optB88-vdW//r2SCAN+rVV10 predicts that the reaction [CH3O3S]* + Hf(NMe2)4 → NMe2* + [CH3O3S]Hf(NMe2)3 (Hf(NMe2)4 = tetrakis(dimethylamido)hafnium) at a full inhibitor layer of methanesulfonic acid (bound by MeSO3H + OH* → CH3SO3* + H2O; 3.4 per nm²), less one molecule per cell, on amorphous SiO2 surface with an OH density of 4.1 nm⁻² (1.45 nm² cell) (remark: not checked against measurements; a higher saddle may lie on the way; an unconfirmed saddle; one patch of a glass that a learned potential made; the slab has a lower form) has an apparent activation energy relative to the separated reactants of -0.70 eV and a surface reaction barrier starting from the adsorbed state of 0.32 eV.